Crystal & Symmetry & Case & Method & Density of states within about 0.2 eV of the Fermi level [states/eV per atom] \\
\hline
WSnS$_2$Se$_2$ & #8 & nanosheet, 3-layer & r2SCAN+rVV10 & 0.305 \\